DFT results

Crystal, Case, Functional, Total net Bader charge summed over the adsorbate atoms [e], Adsorption-induced work function change [eV], Largest harmonic frequency of the adsorbed species [cm⁻¹]
RhF6 adsorbed on H-precovered Rh(111) with 9.9 H atoms per nm², surface cell area 1.01 nm², rev-vdW-DF2, -1.26, 2.15, 634